According to SevenNet-0 (machine-learned potential), AgCuSi [No. 187] (remark: doubtful: it relaxed to a cell whose proportions differ from the given one's by over 8%) has a Hill-averaged shear modulus GH of 17.43 GPa, an E_VRH of 49.53 GPa, a stiffness matrix element C11 of 174.0 GPa, a stiffness matrix element C12 of 128.3 GPa, a stiffness matrix element C13 of 88.94 GPa and a stiffness matrix element C33 of 91.11 GPa. According to PET-MAD-S 1.6 (machine-learned potential), FrK2F3 [No. 164] has a Hill-averaged shear modulus GH of 13.25 GPa, an E_VRH of 34.67 GPa, a stiffness matrix element C11 of 47.87 GPa, a stiffness matrix element C12 of 19.18 GPa, a stiffness matrix element C13 of 24.24 GPa and a stiffness matrix element C33 of 41.00 GPa. According to DFT-PBEsol, In5GaSb6 [No. 156] has a Hill-averaged shear modulus GH of 20.53 GPa, an E_VRH of 53.16 GPa, a stiffness matrix element C11 of 72.27 GPa, a stiffness matrix element C12 of 31.74 GPa, a stiffness matrix element C13 of 23.26 GPa and a stiffness matrix element C33 of 87.36 GPa. At the PET-MAD-S 1.6 (machine-learned potential) level, Zr2NbAu [P4/mmm] shows a Hill-averaged shear modulus GH of 39.24 GPa, an E_VRH of 105.3 GPa, a stiffness matrix element C11 of 141.7 GPa, a stiffness matrix element C12 of 109.0 GPa, a stiffness matrix element C13 of 87.42 GPa and a stiffness matrix element C33 of 150.2 GPa. At the SevenNet-l3i5 (machine-learned potential) level, In3TeIS [No. 156] shows a Hill-averaged shear modulus GH of 7.49 GPa, an E_VRH of 20.25 GPa, a stiffness matrix element C11 of 33.11 GPa, a stiffness matrix element C12 of 19.88 GPa, a stiffness matrix element C13 of 18.24 GPa and a stiffness matrix element C33 of 27.90 GPa. According to DFT-PBEsol, NaZnSb [No. 216] has a Hill-averaged shear modulus GH of 14.69 GPa, an E_VRH of 39.02 GPa, a stiffness matrix element C11 of 64.79 GPa, a stiffness matrix element C12 of 24.42 GPa, a stiffness matrix element C44 of 11.85 GPa and a VRH Poisson's ratio of 0.328. At the PET-OMat-S+D3(BJ) (machine-learned potential) level, SrCaO2 [No. 141] shows a Hill-averaged shear modulus GH of 65.50 GPa, an E_VRH of 161.1 GPa, an energy relative to the R-3m phase of 7.04 meV per atom, a VRH Poisson's ratio of 0.230, a longitudinal wave velocity of the polycrystalline aggregate of 6.609 km/s and a transverse elastic wave velocity in the polycrystal of 3.914 km/s. According to DFT-PBEsol, MgCd2S3 [No. 71] has a Hill-averaged shear modulus GH of 41.53 GPa, an E_VRH of 106.7 GPa, a VRH Poisson's ratio of 0.285, a longitudinal wave velocity of the polycrystalline aggregate of 5.243 km/s and a transverse elastic wave velocity in the polycrystal of 2.877 km/s.